First-principles data

r2SCAN run on interstitial hydrogen in amorphous tin zinc oxide (Sn:Zn = 2:1), charge +1, as a hydroxyl whose O is bonded to Zn at 2.07 Å, Sn at 2.15 Å, Zn at 2.22 Å, with the next O 2.26 Å from H (remark: a learned potential made the glass; this method's wavenumbers just missed their lab check) finished: harmonic O-H stretching frequency = 3648 cm-1, interatomic distance of the O–H bond = 0.970 Å, net Bader charge of H = 0.58 e
r2SCAN run on interstitial H in amorphous In2O3 (in cells of 150 atoms), charge +1, as a hydroxyl whose O is bonded to In at 2.18 Å, In at 2.36 Å, In at 2.38 Å, with the next O 1.55 Å from H (remark: a learned potential made the glass; this method's wavenumbers just missed their lab check) finished: harmonic O-H stretching frequency = 2928 cm-1, interatomic distance of the O–H bond = 1.002 Å, net Bader charge of H = 0.61 e